Computed values

## zinc silicate-III
r2SCAN+rVV10 results
electron DOS mass: 0.37 m_e
density of states effective mass of holes mdh: 2.17 m_e
minimum energy separation to the next conduction band for states near the CBM: 1.71 eV
lightest principal electron mass: 0.36 m_e
maximum directional electron effective mass: 0.40 m_e
energy of the lowest opposite-spin conduction state above the conduction band minimum: 0.00 eV